{"compound": "SrMg2In6", "space_group": "Immm", "system": "(100)-oriented surface, 8.9 Å film", "method": "r2SCAN", "DOS near E_F (about ±0.2 eV) [states/eV per atom]": 0.422}
{"compound": "Mg2TaPt3", "space_group": "P4/mmm", "system": "(110)-oriented surface, 8.1 Å film", "method": "HISS", "DOS near E_F (about ±0.2 eV) [states/eV per atom]": 0.458}
{"compound": "Co2Pt3Ni", "space_group": "P-3m1", "system": "(0001)-oriented surface, 12.9 Å film", "method": "r2SCAN", "DOS near E_F (about ±0.2 eV) [states/eV per atom]": 0.889, "largest single-site spin moment (m_max) [μ_B]": 2.138}
{"compound": "Sc3CoIn2", "space_group": "P4/mmm", "system": "(110) surface, 4.5 Å film", "method": "LDA+SOC", "DOS near E_F (about ±0.2 eV) [states/eV per atom]": 0.913, "largest single-site spin moment (m_max) [μ_B]": 0.000}
{"compound": "Zr2TaFe", "system": "film with its surfaces parallel to the (110) planes, about 9 Å thick", "method": "HSEsol", "DOS near E_F (about ±0.2 eV) [states/eV per atom]": 0.530, "spin polarization ratio near the Fermi energy [%]": -14.93}
{"compound": "SrLaCu2As2", "space_group": "P-3m1", "method": "PBEsol", "DOS near E_F (about ±0.2 eV) [states/eV per atom]": 0.356, "Voigt–Reuss–Hill shear modulus [GPa]": 50.37, "E_Hill [GPa]": 124.4, "elastic constant C11 [GPa]": 169.8, "elastic constant C12 [GPa]": 52.25, "elastic constant C13 [GPa]": 41.73}
{"compound": "Zr8Sn", "space_group": "I4/mmm", "system": "(110)-oriented surface, 6.8 Å film", "method": "r2SCAN", "DOS near E_F (about ±0.2 eV) [states/eV per atom]": 1.848}
{"compound": "Sr3Mg2Au3Sn", "space_group": "Amm2", "system": "(010) surface, 13.5 Å film", "method": "N12", "DOS near E_F (about ±0.2 eV) [states/eV per atom]": 0.621}
{"compound": "Ni2Si", "space_group": "P4/nmm", "system": "(100)-oriented surface, 5.1 Å film", "method": "LDA", "DOS near E_F (about ±0.2 eV) [states/eV per atom]": 0.473}
{"compound": "LaCo2P2", "space_group": "P4/nmm", "system": "(100) surface, 4.0 Å film", "method": "SOGGA", "DOS near E_F (about ±0.2 eV) [states/eV per atom]": 0.790, "spin polarization ratio near the Fermi energy [%]": -34.22, "largest single-site spin moment (m_max) [μ_B]": 0.879}
{"compound": "CaRuCoSi2", "space_group": "I-4m2", "system": "(100) surface, 8.0 Å film", "method": "PBEsol", "DOS near E_F (about ±0.2 eV) [states/eV per atom]": 0.706}
{"compound": "Y2Pt6Si", "space_group": "R-3m", "system": "(0001)-oriented surface, 17.3 Å film", "method": "PBEsol", "DOS near E_F (about ±0.2 eV) [states/eV per atom]": 0.292}